First-principles data

Compound, Case, Method, Remark, Quadrupole coupling C_Q of ⁶⁷Zn [MHz]
amorphous InGaZnO4 of low density (4.75 g/cm³), "Zn atom (bonded to 4 O at 1.87 to 2.05 Å), defect-free, quenched sample 5", r²SCAN with semicore states, such values missed their lab check; a learned potential made the glass, 27.6